DFT results

Q: What does AM05 give for Ba2Au4InSi3 (P-4m2)?
A: The near-Fermi-level density of states (DOS, window half-width ≈ 0.2 eV) is 0.447 states/eV per atom.

Q: What does DFT (PBEsol) give for RuNiCu3Al5 intermetallic (P4mm)?
A: The near-Fermi-level density of states (DOS, window half-width ≈ 0.2 eV) is 0.226 states/eV per atom.

Q: What does rSCAN give for PdNi2 intermetallic (P-3m1) (under biaxial strain of -0.75% in the (0001) plane)?
A: The near-Fermi-level density of states (DOS, window half-width ≈ 0.2 eV) is 1.250 states/eV per atom, the Fermi velocity averaged over the Fermi surface is 3.077 10⁵ m/s, the spin polarization around the Fermi energy is -75.23 % and the max. atomic spin moment ms is 0.900 μ_B.

Task: estimate the vdW-DF3-opt1 result for Ag2CuIn2 (I4mm).
Answer: near-Fermi-level density of states (DOS, window half-width ≈ 0.2 eV) 0.292 states/eV per atom